Simulation summary

TiN(001)/amorphous ZrO2/TiN(001) with an excess of 5.2 O atoms nm⁻², Zr atom (bonded to 5 O at 2.06 to 2.33 Å and 2 N at 2.09 to 2.73 Å; bonded to the added N; 2.7 Å into the amorphous ZrO2 from the electrode's outer plane) at N on O's site (2.0 Å into the amorphous ZrO2 from the electrode's outer plane) in a stack | r2SCAN ΔSCF (remark: atoms' shifts narrowly missed their lab check; one small model of the interface) | Zr 3d CLS vs. the same atom with the defect absent -0.42 eV
Ru_W substitutional defect at the (103) symmetric [010]-tilt grain boundary in C11b WSi2, areal solute density 1/1.00 nm⁻² | RPBE (remark: not checked against measurements) | segregation energy at the most stable site, relative to a substitutional site in bulk WSi2 (negative = favorable segregation) -0.46 eV
Si–O bond cleavage in the low-k organosilicate cluster model Si(CH3)2(OH)–OSi(OH)3 by HF with HCl in aqueous solution, extra explicit H2O: 3, etchant: 1 mol/L, preassociated, mechanism: associative | PBE0-D3(BJ)/SMD//B3LYP-D4 (remark: this method missed its lab check; the change with temperature is unreliable) | common logarithm of the transition-state theory (TST) rate per bond per second with 1 molar pre-associated etchant at 80 °C 2.8
a bilayer of H-WSTe (S-W-Te from the bottom) on H-WSTe (Te-W-S from the bottom) sliding from AbA BcB to AbA CaC stacking, sites lettered from the bottom, anions in capitals | LDA (remark: not checked against measurements; the LDA lacks long-range dispersion) | Eb 13.58 meV Å⁻²
Si2H6* → 2 SiH3* step on the Si-terminated NbSi2(10-12) surface at a precoverage of 7.8 CH3O per nm², slab area 1.53 × 10⁻¹⁴ cm² per cell | harmonic transition-state theory on r2SCAN+rVV10//rev-vdW-DF2 (remark: the same calculation in rev-vdW-DF2 missed its lab check on clean surfaces' barriers; the surface itself rearranges; the layer rearranges into a higher form than its reference, and a lower one may exist; the barrier may be too low, as DFT didn't follow the whole path) | 300 °C reverse rate constant per site at unit coverages, log10(k/s⁻¹) -10.2
(111) surface of copper, initially bare, with 1.5 hydrogen atoms added per square nanometer, recoil ejection of H from the surface, 0.66 nm² slab at 0 K, outermost H with 3 bonds to substrate Cu, launched at 2.719 eV along the outward normal, single run | r2SCAN molecular dynamics | force on hydrogen directed back towards the surface at 2.43 fs 1.66 eV/Å | force on hydrogen directed back towards the surface at 5.37 fs 1.85 eV/Å | force on hydrogen directed back towards the surface at 9.68 fs 0.83 eV/Å | force on hydrogen directed back towards the surface at 15.17 fs 0.35 eV/Å
clean InN (10-10) facet, reaction Ga(C2H5)3(g) → Ga(C2H5)2* + C2H5* (dissociative adsorption; Ga(C2H5)2 goes to the N atom and C2H5 to the In atom) at two top atoms that face each other across a trough (bare In and bare N), slab model with a 1.61 nm² lateral cell | r2SCAN+rVV10 | zero-point vibrational energy (ZPVE) correction to the barrier height, measured from the adsorbed state -0.02 eV | ΔE_ZPE of the TS with respect to the separated reactants -0.03 eV | ZPE shift of the initial-state adsorption energy (before reaction) -0.01 eV | zero-point energy correction to the reaction energy from the separated reactants to the product 0.00 eV
gaseous AlCl2(NCO), name: dichloro(isocyanato)aluminium | binary-encounter-Bethe (BEB) theory on G0W0 levels//ωB97X-D3(BJ) (remark: not checked against measurements) | total cross section for ionization by electron impact at 100 eV 13.0 Å² | total cross section for ionization by electron impact at 200 eV 10.4 Å² | total cross section for ionization by electron impact at 500 eV 6.10 Å² | total cross section for ionization by electron impact at 1000 eV 3.70 Å²
BN in F-43m, Mg on B's site next to a vacancy of B, charge -1, spin 1/2, about C1 symmetry, nucleus: N with 4 B at 1.56 to 1.58 Å, 2.43 Å from the atom with the most spin | HSE06 (remark: the ground state is unsure) | ¹⁴N HFC principal value Aii (lowest in magnitude) 4.84 MHz | nitrogen-14 hyperfine interaction tensor eigenvalue with the middle absolute value 4.88 MHz | principal ¹⁴N hyperfine coupling constant of largest magnitude 13.0 MHz | part of the ¹⁴N hyperfine constant a_iso due to core-electron spin polarization -2.47 MHz
(0001)-oriented 4H-SiC in which every outermost silicon atom carries one hydrogen atom, etch step (*C)3Si• + SF4(g) → (*C)3SiF + SF3(g) (the dangling bond taking F from SF4), simulation box with 0.98 nm² in-plane area | r2SCAN+rVV10 (remark: on the hexagonally stacked one of this polytype's two terraces; charges from the smooth valence density) | q_Bader(reacting Si) at the TS 2.33 e | q_Bader(reacting S) at the TS 2.38 e | q_Bader(reacting F) at the TS -0.68 e
Zn-substituted AlSb (F-43m, Al-site dopant fraction 6.25%, dopant concentration 1.1×10²¹ cm⁻³), periodic doping, neutral charge state, lattice vectors held at pristine r2SCAN+rVV10 values, SOC off | TASK on r2SCAN geometries (remark: not checked against measurements) | energy shift of the top of the valence band on doping, with the cores of the host atoms lined up 0.163 eV | unfolded spectral weight of the valence band maximum 95 % | Zn character at the top of the valence band 2.6 % | conduction-band shift ΔEc relative to the undoped crystal, aligned at the host cores 0.104 eV | remaining spectral weight at the bottom of the conduction band 99 % | zinc character of the conduction band edge 2.0 %
amorphous In-Ga oxide (In:Ga = 1:5), Ga atom (bonded to 4 O; 3.00 Å from the defect) at interstitial H (charge +1; as a hydroxyl; nearest metals Ga at 2.3 Å, Ga at 2.5 Å, In at 2.5 Å, Ga at 2.6 Å and Ga at 3.0 Å) | r²SCAN (remark: not checked against measurements; a learned potential made the glass; without the cell's charged background, about 0.2 eV higher per unit of positive charge; with the core hole its sign may differ) | initial-state Ga 1s core-level shift (CLS) from the mean Ga binding energy in the defect-free film -0.21 eV | defect-induced initial-state shift in the Ga 1s binding energy of the same atom -0.13 eV
diamond-cubic Ge in Fd-3m, #227, substitutional As neighboring substitutional P (AsGe–PGe), net magnetization 0 μB (q = +2), 1 μB (q = +1) | HISS (remark: the pair isn't bound at some charges; such values missed their lab check) | reorganization energy in charge state +2, from the optimized geometry of charge state +1 0.41 eV | SHR in charge state +2, from the geometry of charge state +1 20 | effective vibrational quantum ħΩ at charge +2 along the generalized coordinate Q between charge states +2 and +1 21 meV | effective vibrational quantum ħΩ at charge +1 along the generalized coordinate Q between charge states +2 and +1 16 meV
ZnSe in F-43m, #216, fully relaxed (111)[11-2] shear deformation | RPBE | true stress in shear at 21% strain 2.97 GPa | true stress in shear at 24.5% strain 3.25 GPa | true stress in shear at 28% strain 3.49 GPa | true stress in shear at 31.5% strain 3.69 GPa | true stress in shear at 35% strain 3.88 GPa | true stress in shear at 38.5% strain 4.05 GPa
step SiH3CH3* → SiH2CH3* + H* on Si-precovered CsCl-type RuSi(110) (Ru/Si termination, 14.4 Si nm⁻²), slab area 0.97 × 10⁻¹⁴ cm² per cell | harmonic transition-state theory on r2SCAN+rVV10//rev-vdW-DF2 (remark: the same calculation in rev-vdW-DF2 missed its lab check on clean surfaces' barriers; the surface itself rearranges) | 300 °C reverse rate constant per site at unit coverages, log10(k/s⁻¹) 3.4
polar orthorhombic Pca21 phase of HfO2 with selenium on 1.56% of the anion sites, stress: 0, cell: Hf32O63Se, polarization switching: homogeneous, path: via tetragonal | LDA (remark: not checked against measurements; the tetragonal structure is no minimum here, so the path may pass by others) | barrier height for polarization switching 99.7 meV per formula unit | ΔE between final and initial polarization states, E_final − E_initial, with dopants kept on their original sites 0.0 meV per formula unit | Psp (half the switching charge along c) 58.8 μC/cm²
MoOCl4* → MoOCl3* + Cl* on Mo(321) with 7.2 × 10¹⁴ Cl atoms/cm² present beforehand, slab area 1.11 × 10⁻¹⁴ cm² per cell | harmonic transition-state theory on r2SCAN+rVV10//rev-vdW-DF2 (remark: the same calculation in rev-vdW-DF2 missed its lab check on clean surfaces' barriers; an adsorbed state may be short-lived; it may split as it lands; the saddle has no imaginary mode on a rigid slab; the layer rearranges into a higher form than its reference, and a lower one may exist; may be too fast, as any rise to the separated fragments isn't counted) | decadic logarithm of the forward rate coefficient in s⁻¹ at 200 °C 12.5 | decadic logarithm of the forward rate coefficient in s⁻¹ at 300 °C 12.7 | decadic logarithm of the forward rate coefficient in s⁻¹ at 400 °C 12.8
reaction RhCp(CO)2* + H* → Rh(CO)2* + CpH* on Rh(100) | harmonic transition-state theory on optB88-vdW//rev-vdW-DF2 (remark: the same calculation in rev-vdW-DF2 missed its lab check on barriers; an adsorbate's ring lies on the surface, and has nearly left its metal; the saddle is only one stage's, and another may be higher; DFT didn't follow the whole path) | log10(kf/s⁻¹) at 200 °C, per site at unit coverages 2.2 | log10(kf/s⁻¹) at 300 °C, per site at unit coverages 4.1 | log10(kf/s⁻¹) at 400 °C, per site at unit coverages 5.4
the reaction HCOOH* → COOH* + H* on Ru(0001) precovered with 2.9 tmm per nm², 1.02 nm² cell, tmm: trimethylenemethane | rev-vdW-DF2 (remark: this method missed its lab check on clean surfaces' barriers; the barrier may be far too high, as the top wasn't joined to the reactant; any barrier to entering the layer is left out; no saddle, as the path falls straight to the products) | barrier along the proposed path, relative to the gas-phase reactant -0.01 eV
a bilayer of WSiGeN4 (N-Si-N-W-N-Ge-N from the bottom) on WSiGeN4 (N-Ge-N-W-N-Si-N from the bottom) sliding from AbBcBbA BaAcAaB to AbBcBbA CbBaBbC stacking, sites lettered from the bottom, anions in capitals | LDA (remark: not checked against measurements; the LDA lacks long-range dispersion) | interlayer binding energy (in AbBcBbA BaAcAaB stacking) 14.10 meV/Å²
reaction Rh(PF3)* → Rh* + PF3* on Si-terminated MnP-type RhSi(011) (axes b < a < c) precovered with 15.2 Si per nm², slab area 1.58 × 10⁻¹⁴ cm² per cell | optB88-vdW//rev-vdW-DF2 (remark: the same calculation in rev-vdW-DF2 missed its lab check on clean surfaces' barriers; the surface itself rearranges; only an estimate, as no saddle converged) | Ea from the adsorbed reactant 1.55 eV | reverse activation barrier from the separately adsorbed products 0.13 eV
interstitial Si near the interface of SiO2 on Si(001) (model 3), d = 2.3 Å into a-SiO2 (interface 1), coordination 2 O + 2 Si for charge +2 and 3 Si for charge -2 | HSE06 (remark: one site in one model; a metastable level; includes a wider rearrangement of the stack; the defect moves or rebonds away from this site; its depth differs with its charge; this method missed its lab check; includes rebonding) | vertical charge transition level above the Si VBM (charge +2 → +1) 0.84 eV | structural relaxation energy after vertical charging, q = +2 to q = +1 0.71 eV | ΔQ between the relaxed geometries of charge states +2 and +1 4.9 amu^½ Å
gaseous Y(MeCp)2, name: bis(methylcyclopentadienyl)yttrium | ωB97M-V//ωB97X-D3(BJ) (remark: spin-contaminated) | Y 4d component of the MO hosting the attached electron after geometry relaxation of the anion 20 % | proportion of the additional electron's orbital in the relaxed negative ion not described by the free atoms' occupied shells 24 % | root-mean-square orbital radius r_rms of the excess electron (relaxed anion) 3.1 Å
rock-salt PbSe, interstitial Zn (Zn(i)), under the most favourable growth conditions for the dopant, Δμ_Zn = -0.32 eV relative to the elemental phase | r2SCAN+rVV10 with HSE06 band edges + a hydrogenic model with r2SCAN's band mass (remark: a lower state may be missing; not checked against measurements) | defect formation energy ΔHD,q (q = +1, EF = EV) 0.85 eV | defect formation energy ΔHD,q (q = 0, EF = EV) 1.57 eV
theta-Al2O3 in C2/m, #12, substitutional Mg impurity at the Al site neighboring a substitutional N impurity at the O site (MgAl–NO), charge +1, spin 1/2, on the O site with 3 Al at a mean 1.83 Å and the Al site with 6 O at a mean 1.93 Å, about C1 symmetry, nucleus: Al with 5 O at 1.87 to 1.93 Å and 1 N at 2.10 Å, 2.1 Å from the atom with the most spin | DD-PBE0 on HSE06 geometries (remark: the isotropic part lacks core polarization) | ²⁷Al isotropic hyperfine coupling constant -13.7 MHz | b(²⁷Al) = (A∥ − A_iso)/2 1.20 MHz
hexagonal GaN, substitutional Fe impurity at the Ga site neighboring interstitial H (Fe(Ga)–H(i)), overall spin moment 5 μB when the defect charge is +1, 4 μB when it is 0, metastable arrangement when it is +1 | DD-r2SCAN (remark: the carrier changes its orbital on the way; one vibration describes it poorly; other motions may carry the capture; such barriers missed their lab check, and real ones can be far lower) | non-radiative hole-capture barrier by Marcus theory, starting from charge state 0 0.03 eV
perovskite BaZrO3 with 1 Zn for Zr and 2 Nb for Zr in 8 formula units, lowest arrangement found, stress-free, space group P4/m, pseudocubic axes a ≤ b ≤ c | LDA (remark: not checked against measurements) | a-axis length 4.105 Å | cell length b 4.110 Å | lattice constant c 4.110 Å | V/Z 69.34 Å3 | mean bridging-anion bond angle between neighbouring octahedra 174.3 °
bare, unpassivated (-111) surface of the monoclinic polymorph of ZrO2, C atom (bonded to 3 F and C) of intact adsorbed CF3COOH, surface coverage 0.75 nm⁻² | r2SCAN+rVV10 (remark: at best metastable, as a reacted form is lower; a bond of the surface opens) | r(C-F) 1.34 Å | C–C bond length 1.55 Å | height along the surface normal, measured from the adsorbate-free slab's topmost heavy atom 2.4 Å
In2O3(111) (bixbyite, Ia-3, fluorinated surface, 3.4 F/nm²), ligand transfer F* + AlCl(CH3)2 → CH3* + AlFCl(CH3), which hands CH3 to a top In atom (originally bonded to 3 O and 3 F), periodic surface cell, 1.78 nm² in area | RPBE//r2SCAN+rVV10 (remark: r2SCAN+rVV10 missed its lab check on barriers; a higher saddle may lie on the way; the barrier may be largely the molecule's release from another site; the reagent may bind far more strongly at the surface's O) | Ea from the adsorbed state 1.66 eV | max_(i<j) (Ej − Ei) along the reaction path, including desorption 1.67 eV
Zn4SeS3 in P-43m, #215, substitutional Pd impurity at the Zn site (PdZn), ordered phase of the alloy | r2SCAN with HSE06 band edges (remark: less sure for a partly filled d or f shell; the host's gap may be too narrow) | (0/+1) level relative to the valence band maximum 0.64 eV | (0/+1) level's depth below the conduction band minimum 2.39 eV | (−1/0) level relative to the valence band maximum 1.59 eV | (−1/0) level's depth below the conduction band minimum 1.45 eV | (−2/−1) level relative to the valence band maximum 2.59 eV | (−2/−1) level's depth below the conduction band minimum 0.44 eV
additional lanthanum atom in the amorphous Ru46W28N26 matrix, geometry-optimized from the largest cavities, site average | r²SCAN (remark: this method missed its lab check; a learned potential made the glass; an estimate, as the glass settled further at some sites; a lower path may be missing; single hops understate the barrier to diffusion) | E_sol at the TS of the minimum-barrier hop (vs. bulk La) 1.14 eV
TaC in Fm-3m, #225, free-standing (111) slab, 0.64 nm thick,, 5 atomic layers, Ta-terminated on both sides, T = 300 K, transport along [10-1] | r²SCAN (remark: not checked against measurements) | ballistic conductance divided by width (Gb/W) 6.16 G₀/nm | ballistic conductance per unit area 0.740 ×10¹⁵ S/m² | area-normalized ballistic conductance relative to bulk 0.689 | σ/σ_bulk (same constant τ) 0.353